{"formula": "amorphous Y2Si2O7 network", "case": "reaction Si-O + HF → Si-F + H-O of one molecule with one Si-O bond, site selected as typical, Si–O distance 1.67 Å, first shell of 4 O for the attacked Si and 2 Si for the leaving O, Si–O–Si = 123°", "xc": "rev-vdW-DF2 on r2SCAN+rVV10 geometries", "remark": "not checked against measurements; a learned potential made the glass; the search is unsure in glasses with a metal", "reactant complex energy with respect to the isolated molecule and the empty glass [eV]": -0.90}
{"formula": "amorphous InGaZnO4 surface model (OH coverage = 6.9 nm⁻²)", "case": "loss peak (mostly the O-H stretch of OH bonded to Ga and In; the lower in wavenumber of 2 such) in the infrared difference spectrum (after less before, reacting groups only, field normal to the surface, 20 cm-1 line width) of the step O-H* + O-AlCl2* → (O)2AlCl* + HCl (earlier: AlCl3 monomer binds at O-H and loses Cl as HCl), 1.2 nm² surface cell", "xc": "r2SCAN+rVV10", "remark": "such values missed their lab check in r2SCAN+rVV10; one small patch, and a learned potential made the glass; other bonds also changed, which the equation doesn't show; the product may have lower forms", "harmonic wavenumber [cm-1]": 3751}
{"formula": "bare Ir(111)", "case": "ordered monolayer of the thiol C6H6S (R-SH → RS* + ½ H2, R = phenyl), 5.24 molecules per nm², 2 per cell", "xc": "BEEF-vdW on rev-vdW-DF2 geometries", "remark": "this kind of calculation missed its lab check; such changes were mostly too negative", "work-function modification Δϕ due to the coating [eV]": -2.44}
{"formula": "o-HfO2", "sg": "Pca21, orthorhombic", "case": "Zr-on-Hf substitution adjacent to interstitial O (Zr_Hf–O_i), charge -1, spin 1/2, about C1 symmetry, nucleus: Hf with 8 O at 2.02 to 2.88 Å, 2.88 Å from the atom with the most spin", "xc": "HSE06", "remark": "this charge is never the stable one; the electron may be partly the host's own; the isotropic part lacks core polarization", "principal component of A(¹⁷⁷Hf) with the smallest absolute value [MHz]": -7.12, "¹⁷⁷Hf principal hyperfine coupling constant (middle by magnitude) [MHz]": -7.17, "¹⁷⁷Hf A-tensor eigenvalue of largest magnitude [MHz]": -8.11}